Calculated properties

r2SCAN on HSE06 geometries gives Sc on Hf's site in HfO2 in Pca21 (charge +1, spin 1, about C1 symmetry) (remark: a lower, rearranged state exists; the electron may be partly the host's own) a net spin on all the Hf atoms of -0.06 electrons, a net spin on all the O atoms of 2.08 electrons and a net spin on all the Sc atoms of -0.02 electrons.